Computed values

CsKSnCl₆ (110) surface (space group F4̄3m), 3.7-Å-thick slab by PBE -> ionization energy 7.07 eV